| Compound | Symmetry | Method | Remark | Energy of mixing from Pb2SnSe2Te and Cd2SnSe2Te in the Immm structure [meV/atom] |
|---|---|---|---|---|
| Cd3PbSn2Se4Te2 | No. 5 | r2SCAN+SOC | doubtful: it includes the strain energy of another functional's geometry | 7.284 |
| CdPb3Sn2Se4Te2 | No. 5 | HSE12s | doubtful: the cell and its end members may not have kept one structure | 3.626 |